DFT results

DFT-r2SCAN run on low-density non-crystalline InGaZnO4 (mass density 5.24 g/cm³), Ga atom (bonded to 4 O; 2.80 Å from the defect) at an O vacancy holding one H (charge -1; as H on metal; the missing O was bonded to 2 Ga and 2 Zn; nearest metals Ga at 1.8 Å, Zn at 2.5 Å, Ga at 2.9 Å, In at 3.3 Å and Zn at 3.5 Å) (remark: not checked against measurements; a learned potential made the glass; it may ionize in a larger cell; metals trap two of the electrons, and in HSE06 such forms are almost never as stable as charge +1; includes a lasting rearrangement of the glass; without the cell's charged background, about 0.2 eV higher per unit of positive charge; with the core hole its sign may differ) finished: initial-state Ga 1s core-level shift (CLS) from the mean Ga binding energy in the defect-free film = 0.17 eV, initial-state ΔBE(Ga 1s) vs. the same atom without the defect = 0.17 eV